scalar-relativistic Hartree-Fock run on isolated Na⁰–I⁰ atom pair, lowest electronic state found, classical scattering, repulsive part of the potential, vs. center-of-mass energy (remark: not checked against measurements) finished: σMT(E = 100 eV) = 3.78 Å², σMT(E = 300 eV) = 2.25 Å², σMT(E = 1000 eV) = 1.12 Å², σMT(E = 3000 eV) = 0.522 Å²
scalar-relativistic MP2 run on isolated Kr⁰–In⁰ atom pair, lowest electronic state found, classical scattering, repulsive part of the potential, vs. center-of-mass energy (remark: not checked against measurements) finished: σMT(E = 100 eV) = 5.09 Å², σMT(E = 300 eV) = 3.15 Å², σMT(E = 1000 eV) = 1.77 Å², σMT(E = 3000 eV) = 0.921 Å²
scalar-relativistic r2SCAN run on isolated Si⁰–Os⁰ atom pair, lowest electronic state found, classical scattering, repulsive part of the potential, vs. center-of-mass energy (remark: not checked against measurements) finished: σMT(E = 100 eV) = 3.87 Å², σMT(E = 300 eV) = 2.42 Å², σMT(E = 1000 eV) = 1.28 Å², σMT(E = 3000 eV) = 0.649 Å²
scalar-relativistic MP2 run on isolated Li⁰–V⁰ atom pair, lowest electronic state found, classical scattering, repulsive part of the potential, vs. center-of-mass energy (remark: not checked against measurements; less sure, as one determinant describes the pair poorly) finished: σMT(E = 100 eV) = 1.55 Å², σMT(E = 300 eV) = 0.740 Å², σMT(E = 1000 eV) = 0.295 Å², σMT(E = 3000 eV) = 0.106 Å²
scalar-relativistic PBE0 run on isolated O⁰–Zn⁰ atom pair, lowest electronic state found, classical scattering, repulsive part of the potential, vs. center-of-mass energy (remark: not checked against measurements) finished: σMT(E = 100 eV) = 2.23 Å², σMT(E = 300 eV) = 1.27 Å², σMT(E = 1000 eV) = 0.617 Å², σMT(E = 3000 eV) = 0.279 Å²
scalar-relativistic LDA run on isolated Ca⁰–Zn⁰ atom pair, lowest electronic state found, classical scattering, repulsive part of the potential, vs. center-of-mass energy (remark: not checked against measurements) finished: σMT(E = 100 eV) = 3.43 Å², σMT(E = 300 eV) = 1.99 Å², σMT(E = 1000 eV) = 1.03 Å², σMT(E = 3000 eV) = 0.517 Å²
scalar-relativistic CCSD(T) run on isolated V⁰–Co⁰ atom pair, lowest electronic state found, classical scattering, repulsive part of the potential, vs. center-of-mass energy (remark: not checked against measurements; a point of its curve is missing; less sure, as one determinant describes the pair poorly) finished: σMT(E = 100 eV) = 2.88 Å², σMT(E = 300 eV) = 1.81 Å², σMT(E = 1000 eV) = 0.999 Å², σMT(E = 3000 eV) = 0.520 Å²
scalar-relativistic CCSD(T) run on isolated Sr⁰–Tl⁰ atom pair, lowest electronic state found, classical scattering, repulsive part of the potential, vs. center-of-mass energy (remark: not checked against measurements) finished: σMT(E = 100 eV) = 5.67 Å², σMT(E = 300 eV) = 3.55 Å², σMT(E = 1000 eV) = 2.02 Å², σMT(E = 3000 eV) = 1.11 Å²
scalar-relativistic MP2 run on isolated Na⁰–Si⁰ atom pair, lowest electronic state found, classical scattering, repulsive part of the potential, vs. center-of-mass energy (remark: not checked against measurements) finished: σMT(E = 100 eV) = 2.35 Å², σMT(E = 300 eV) = 1.33 Å², σMT(E = 1000 eV) = 0.560 Å², σMT(E = 3000 eV) = 0.222 Å²
scalar-relativistic LDA run on isolated P⁰–Mo⁰ atom pair, lowest electronic state found, classical scattering, repulsive part of the potential, vs. center-of-mass energy (remark: not checked against measurements) finished: σMT(E = 100 eV) = 3.73 Å², σMT(E = 300 eV) = 2.29 Å², σMT(E = 1000 eV) = 1.13 Å², σMT(E = 3000 eV) = 0.546 Å²
scalar-relativistic Hartree-Fock run on isolated Be⁰–Hf⁰ atom pair, lowest electronic state found, classical scattering, repulsive part of the potential, vs. center-of-mass energy (remark: not checked against measurements) finished: σMT(E = 100 eV) = 2.40 Å², σMT(E = 300 eV) = 1.32 Å², σMT(E = 1000 eV) = 0.612 Å², σMT(E = 3000 eV) = 0.269 Å²
scalar-relativistic Hartree-Fock run on isolated He⁰–Re⁰ atom pair, lowest electronic state found, classical scattering, repulsive part of the potential, vs. center-of-mass energy (remark: not checked against measurements) finished: σMT(E = 100 eV) = 1.76 Å², σMT(E = 300 eV) = 0.915 Å², σMT(E = 1000 eV) = 0.393 Å², σMT(E = 3000 eV) = 0.157 Å²
scalar-relativistic ωB97M-V run on an isolated pair of neutral Nb and Tl atoms, lowest electronic state found, classical scattering by the repulsive part of the potential, by centre-of-mass energy (remark: not checked against measurements) finished: σMT(E = 100 eV) = 5.63 Å², σMT(E = 300 eV) = 3.58 Å², σMT(E = 1000 eV) = 2.06 Å², σMT(E = 3000 eV) = 1.15 Å²
scalar-relativistic r2SCAN run on isolated Mg⁰–Zr⁰ atom pair, lowest electronic state found, classical scattering, repulsive part of the potential, vs. center-of-mass energy (remark: not checked against measurements) finished: σMT(E = 100 eV) = 3.72 Å², σMT(E = 300 eV) = 2.04 Å², σMT(E = 1000 eV) = 0.993 Å², σMT(E = 3000 eV) = 0.462 Å²
scalar-relativistic MP2 run on isolated P⁰–Zr⁰ atom pair, lowest electronic state found, classical scattering, repulsive part of the potential, vs. center-of-mass energy (remark: not checked against measurements) finished: σMT(E = 100 eV) = 3.89 Å², σMT(E = 300 eV) = 2.33 Å², σMT(E = 1000 eV) = 1.12 Å², σMT(E = 3000 eV) = 0.535 Å²
scalar-relativistic LDA run on isolated F⁰–Mn⁰ atom pair, lowest electronic state found, classical scattering, repulsive part of the potential, vs. center-of-mass energy (remark: not checked against measurements) finished: σMT(E = 100 eV) = 2.13 Å², σMT(E = 300 eV) = 1.22 Å², σMT(E = 1000 eV) = 0.616 Å², σMT(E = 3000 eV) = 0.270 Å²